{"compound": "H-covered Si(110)", "system": "reaction GeH3SiH3(g) + H* → SiH3* + GeH4(g) (exchange with a surface group; the molecule's Si atom gives one of its own H atoms to the leaving group, and takes the surface's) at a surface Si atom, 1.25 nm² cell", "method": "RPBE//r2SCAN+rVV10", "remark": "not checked against measurements", "adsorption energy before reaction (negative if bound) [eV]": 0.14, "reaction energy (from the separated reactants to the separated products) [eV]": 0.21, "reaction energy (from the separated reactants to the adsorbed products, before desorption) [eV]": 0.28, "desorption energy of the gaseous product [eV]": -0.07}
{"compound": "amorphous SiO₂ surface bearing 4.1 OH per square nanometer", "system": "etch step (*O)SiF3 + PF3(g) → *OPF2 + SiF4(g) (PF3 breaking the last Si-O back bond; once the site has reacted with 2 HF), Si site with initial Si-F bond lengths of 1.56, 1.57 and 1.57 Å and Si-O of 1.60 Å, cleavage of the 1.60 Å bond, 1.45 nm² surface cell", "method": "rev-vdW-DF2//r2SCAN+rVV10", "remark": "not checked against measurements; one patch of a glass that a learned potential made; one site of one small amorphous model; the surface is metastable, as it has a lower form", "adsorption energy before reaction (negative if bound) [eV]": -0.29, "reaction energy (from the separated reactants to the separated products) [eV]": 0.36, "reaction energy (from the separated reactants to the separated products, at the best site found) [eV]": 0.03, "reaction energy (from the separated reactants to the adsorbed products, before desorption) [eV]": 0.16}
{"compound": "clean Si0.5Ge0.5(001)-2×1, strained to the lattice of Si (−2.0%)", "system": "reaction BH3(g) → BH2* + H* (dissociative adsorption) at the two atoms of one dimer (bare Ge and bare Ge), 2.36 nm² cell", "method": "HSE06-D3(BJ)//r2SCAN+rVV10", "remark": "not checked against measurements; one random arrangement of the alloy", "adsorption energy before reaction (negative if bound) [eV]": -1.42, "reaction energy (from the separated reactants to the product) [eV]": -1.39}
{"compound": "H-terminated Ge(111) (one H per surface Ge atom)", "system": "etch step (*Ge)GeF3 + HF(g) → *GeH + GeF4(g) (HF breaking the last Ge-Ge back bond; once the site has reacted with 2 HF), 1.25 nm² surface cell", "method": "HSE06-D3(BJ)//r2SCAN+rVV10 with a ωB97M-V cluster correction", "remark": "not checked against measurements", "adsorption energy before reaction (negative if bound) [eV]": -0.37}